When the (10-10) face of β-Si3N4 (4.5 NH2 + 4.5 NH per nm²) after adsorption of 1.5 HF per nm² (surface area of 1.32 nm² per cell) is calculated with r²SCAN+rVV10, the vacuum-level shift ΔE_vac from the unmodified surface, with the slab-interior potential as reference is 0.19 eV.
When (2×1) Ge(100) with H on every dimer atom, one each, plus 1.6 adsorbed HF per nm² (surface area of 1.28 nm² per cell) is calculated with r²SCAN+rVV10 (remark: a rebuilt layer, which a real surface needn't reach; this method missed its lab check on level shifts), the vacuum-level shift ΔE_vac from the unmodified surface, with the slab-interior potential as reference is 0.36 eV.